DFT results

| Compound | System | Theory | Remark | Core-level Nb 3d5/2 binding energy (from the vacuum level of the adsorbate-free surface, calibrated to one measured line) [eV] |
|---|---|---|---|---|
| hydroxylated α-cristobalite SiO2(101) (single silanols, 4.9 OH/nm²) | Nb atom (bonded to 5 F, and to O of the surface) of intact adsorbed NbF5, coverage = 0.61/nm2 | r2SCAN ΔSCF on r2SCAN+rVV10 geometries | its lab check passed, but had no case like this; its calibration, in a metal, may not carry over; less sure, as electrons probably drifted into a level that the hole pulls down; less sure for a transition metal in a compound | 215.89 |